Computed values

According to HSE06, the (001) surface of NaVF4 (P21/c) (3.7 Å film) has an average distance from each atom to its closest neighbor of 1.907 angstrom, a film thickness (nucleus to nucleus) of 3.112 angstrom and a minimum interatomic distance of 1.814 angstrom.

As measured, Bi2Te2Se (R-3m) has a band gap of 0.3 eV (n-type). At the HSE06 level, Bi2Te2Se (P2_1/m) shows a theoretical energy gap of 0.78 eV.

At the optB88-vdW level, a 2D form of Pt2ZrS2Se4 (Cm) (1-layer) (remark: doubtful) shows an ionisation energy of 5.77 eV.

At the HSE06 level, KNO2 (001) (P2_1/c) (16.8 Å thick layer) shows an EA of 1.68 eV.

According to HSE06, a (11-20) thin film of Zn2MgP2 (slab thickness of about 8 Å, surface indexed in the ordered cell) has a theoretical minimum direct energy gap of 1.661 eV.

According to BLYP, Zn5Ir2La5 (C2/m) (remark: doubtful: it includes the strain energy of another functional's geometry) has a formation energy of -0.51 eV per atom.

At the r2SCAN level, Cd2Ge2PBiAs2 (C2) (remark: doubtful: it includes the strain energy of another functional's geometry) shows an energy relative to the composition-weighted average of Cd2Ge2PAs3 and Cd2Ge2PBi3 in their C2 forms of 16.26 meV atom⁻¹.

According to HSE12s, Ga2IrLa5 (100) (Pbam) (19.8 Å thick layer) (remark: doubtful: it includes the strain energy of another functional's geometry) has a surface energy of 0.71 J m-2.